| Crystal | Space group | System | Functional | Remark | Surface energy [J/m²] |
|---|---|---|---|---|---|
| Ta3Si (100) | P42/n | - | r²SCAN | - | 2.94 |
| Ta2V3Mn (10-14) | R-3m | no spin | GGA-PBEsol | - | 3.45 |
| Ta2Nb2C3 (101) | C2/m | - | r²SCAN | - | 2.24 |
| Zr2InN MAX phase (10-10) | - | - | r2SCAN+rVV10 | - | 1.71 |
| Mg3ZnTe4 | I-42m | (103) surface | r²SCAN | - | 0.46 |
| CaBi2 (021) | Cmcm | - | r2SCAN+rVV10 | - | 0.59 |
| ZnAl10O16 | R3m | (10-11) surface | r²SCAN | may be polar | 1.75 |
| AgGaS2 (100) | Pna21 | - | r²SCAN | - | 0.43 |
| BaSrMgWO6 (210) | F-43m | - | GGA-PBEsol | - | 1.17 |
| ludwigite-type Ni2AlO2(BO3) | - | (101) face | r2SCAN+U | - | 1.49 |
| ErIrSn (10-11) | P-62m | - | r²SCAN | - | 1.40 |
| CaHf3N4 (0001) | R-3m | - | r²SCAN | - | 1.69 |